At the LAK on r²SCAN geometries level, an H atom (neighbours Zn at 1.73 Å (which has 4 O), Zn at 1.76 Å (4 O), In at 2.35 Å (5 O); nearest O at 2.26 and 2.33 Å) with the most spin in its sphere at interstitial H (charge 0; as H on metal; nearest metals Zn at 1.7 Å, Zn at 1.8 Å, In at 2.4 Å, Zn at 2.5 Å and In at 3.2 Å) in amorphous InGaZnO4 (remark: a learned potential made the glass; this form is never the stable one in HSE06) shows an isotropic ¹H hyperfine coupling of 716 MHz, a principal ¹H hyperfine value (smallest in size) of 714 MHz, a principal ¹H hyperfine value (middle in size) of 717 MHz and a principal ¹H hyperfine value (largest in size) of 718 MHz.